Simulation summary

rutile (TiO₂), manganese incorporated on the titanium sublattice (Mn_Ti), q = +1, S = 2, approximate C1 symmetry
functional: HSE
remark: a lower, rearranged state exists
net spin magnetization summed over all Mn sites: 2.86 electrons
net spin magnetization summed over all O sites: 1.15 electrons
net spin magnetization summed over all Ti sites: -0.01 electrons